First-principles data

rSCAN run on BaMnSi [P4/nmm, tetragonal] (remark: doubtful: it includes the strain energy of another functional's geometry) finished: ΔEf = -0.36 eV/atom
DFT (r2SCAN) run on MgPtSi [F-43m] finished: ΔEf = -0.64 eV/atom
hybrid DFT (HSE06) run on SrNiAuZn2 [Cmcm] finished: ΔEf = -0.32 eV/atom
hybrid DFT (HSE06) run on Ga4N3As [Pmm2] (remark: doubtful: it includes the strain energy of another functional's geometry) finished: ΔEf = -0.28 eV/atom